Calculated properties

## a free-standing (001) film of 7 cation layers cut from tetragonal (P42/nmc) Hf0.5Zr0.5O2, indexed on a 3.6 × 3.6 × 5.2 Å cell, Hf and Zr in alternate planes, bare
r²SCAN+rVV10 results
remark: not checked against measurements
average surface M–O_2c bond length: 2.02 Å
average q_Bader of surface O bound to 2 cations: -1.27 e
average surface M–O_4c bond length: 2.25 Å
average q_Bader of surface O bound to 4 cations: -1.33 e